First-principles data

Q: What does DFT-PBEsol give for the Ga_As× defect (site 5 of 6) in InGaAl₄As₆ (Pm, No. 6) (24 atoms per supercell) (remark: doubtful)?
A: The net spin moment of the cell is 0.152 μB and the largest spin moment on one atom is 0.022 μB.

Task: estimate the DFT-r2SCAN result for Co substituting for Sn in Ni3Sn (P63/mmc) (1 in 6) (remark: doubtful).
Answer: net spin moment of the cell 5.158 μB

Q: What does DFT-r2SCAN give for the Pt_Ni defect (next to 6 Cu and 6 Ni) in NiCu₃Al₂ (P3m1, No. 156) (16.7% Pt substitution) (remark: doubtful)?
A: The net spin moment of the cell is 1.071 μB and the largest spin moment on one atom is 0.475 μB.

Task: estimate the r2SCAN+rVV10 result for the Ti_As defect (6-fold site) in As₂Se₃ (C2/m, No. 12) (12.5% Ti substitution).
Answer: net spin moment of the cell 1 μB and largest spin moment on one atom 0.820 μB

Task: estimate the MS-B86bl result for Cu substituting for Ni in CaNi2O5 (Cmcm) (25% Cu) (remark: not the ground state; doubtful).
Answer: net spin moment of the cell 5.674 μB

Q: What does WC give for Gd substituting for Cd in rock-salt CdS (Fm-3m) (1 in 16) (remark: doubtful)?
A: The net spin moment of the cell is 6.819 μB and the largest spin moment on one atom is 6.891 μB.

Task: estimate the MN12-SX result for the As_C defect in Sc₄C₃ (I4̄3d, No. 220) (1/12 substitution) (remark: doubtful).
Answer: net spin moment of the cell 0.004 μB and largest spin moment on one atom 0.004 μB

Task: estimate the DFT (LDA) result for the V_Zr× defect in a sheet of ZrF₄ (40 atoms per supercell) (remark: doubtful: the moment doesn't fit the electron count, so bands are partly filled on this k-mesh).
Answer: net spin moment of the cell 2.928 μB and largest spin moment on one atom 0.388 μB

Task: estimate the DFT-PBEsol result for the Mn_Nb defect in Ti₂NbRu₆Al₃ (P3̄m1, No. 164) (1/4 substitution) (remark: doubtful).
Answer: net spin moment of the cell 2.28 μB

Task: estimate the DFT-PBEsol result for the V_O× defect (site 2 of 4) in FeAsO₄ (P1̄, No. 2) (36 atoms per supercell).
Answer: net spin moment of the cell 0.000 μB and largest spin moment on one atom 3.734 μB

Q: What does DFT-PBEsol give for N substituting for O in Ba2YbNbO6 (Fm-3m) (1 in 18) (remark: 4f levels left out; 4f moments left out)?
A: The net spin moment of the cell is 1.001 μB and the largest spin moment on one atom is 0.480 μB.

Task: estimate the DFT-PBEsol result for the In_Cd defect (next to 4 Se) in ordered Cd₀.₆Zn₀.₄Se₀.₄Te₀.₆ (Cm, No. 8) (1/9 substitution) (remark: doubtful: the moment doesn't fit the electron count, so bands are partly filled on this k-mesh).
Answer: net spin moment of the cell 0.556 μB and largest spin moment on one atom 0.108 μB

Task: estimate the AM05 result for the Sc_Zr defect (site 1 of 2) in ordered Hf₀.₂₅Zr₀.₇₅O₂ (C222, No. 21) (1/12 substitution) (remark: doubtful: the moment doesn't fit the electron count, so bands are partly filled on this k-mesh).
Answer: net spin moment of the cell 0.794 μB and largest spin moment on one atom 0.076 μB

Q: What does OFR2 give for a neutral Al-on-As antisite (site 2 of 4) in Ga2Al3PAs4 (Imm2) (30-atom cell) (remark: doubtful: the moment doesn't fit the electron count, so bands are partly filled on this k-mesh)?
A: The net spin moment of the cell is 0.896 μB and the largest spin moment on one atom is 0.063 μB.

Task: estimate the BEEF-vdW result for the Co_Ag defect in chalcopyrite AgGaTe₂ (1/10 substitution) (remark: doubtful: the moment doesn't fit the electron count, so bands are partly filled on this k-mesh).
Answer: net spin moment of the cell 2.248 μB and largest spin moment on one atom 1.835 μB

Q: What does r2SCAN+D3(BJ) give for the Bi_Ti defect in geikielite (MgTiO₃) (1/8 substitution)?
A: The net spin moment of the cell is 1 μB and the largest spin moment on one atom is 0.171 μB.

Task: estimate the PBEsol+U result for Cr substituting for Bi (site 1 of 2) in BiTaO4 (P-1) (1 in 4).
Answer: net spin moment of the cell 3 μB

Q: What does DFT-HSE06 give for the O_N defect in Fe₆Ga₂N (P4/mmm, No. 123) (1/4 substitution)?
A: The net spin moment of the cell is 63.85 μB and the largest spin moment on one atom is 3.066 μB.

Q: What does DFT-PBEsol give for S substituting for F (2-fold site) in Rb2CrF5 (P4/mmm) (1 in 20) (remark: doubtful)?
A: The net spin moment of the cell is 0.458 μB and the largest spin moment on one atom is 2.453 μB.

Task: estimate the PBEsol+SOC result for Sn substituting for Al in a sheet of AlCl3 (1 in 8).
Answer: net spin moment of the cell 1 μB, largest spin moment on one atom 0.323 μB and largest orbital moment on one atom, in size 0.001 μB

Task: estimate the DFT-PBEsol result for the O_N defect in Ca₂NiN₂ (I4/mmm, No. 139) (1/12 substitution) (remark: doubtful: it relaxed to a cell whose proportions differ from the given one's by over 8%).
Answer: net spin moment of the cell 0.934 μB and largest spin moment on one atom 0.943 μB

Task: estimate the DFT-PBEsol result for the Li_Si defect in D03 Fe₃Si (1/8 substitution) (remark: doubtful).
Answer: net spin moment of the cell 39.01 μB

Q: What does rVV10 give for Fe substituting for Mo (site 1 of 2) in WMoSeTe3 (P3m1) (1 in 6) (remark: doubtful: the moment doesn't fit the electron count, so bands are partly filled on this k-mesh)?
A: The net spin moment of the cell is 1.854 μB and the largest spin moment on one atom is 1.614 μB.

Q: What does DFT-PBEsol give for a neutral Cu vacancy in KCuHfS3 (Cmcm) (36-atom cell) (remark: doubtful)?
A: The net spin moment of the cell is 0.092 μB and the largest spin moment on one atom is 0.009 μB.